Computed values

aluminum nitride (AlN), point defect V<sub>Al</sub><sup>×</sup> in a sheet, 32-atom cell by GGA-PBE (remark: doubtful) => maximum local spin moment 0.576 μ_B
V<sub>2</sub>TaNbO<sub>8</sub> (No. 21) by AM05 => maximum local spin moment 1.683 μ_B
CdMnTe<sub>2</sub> (No. 164), (11-20) facet, 4.1 Å film by GGA-PBEsol => maximum local spin moment 4.170 μ_B
Li<sub>3</sub>Fe<sub>3</sub>TeO<sub>8</sub> (No. 166) by GGA-PBEsol => maximum local spin moment 3.743 μ_B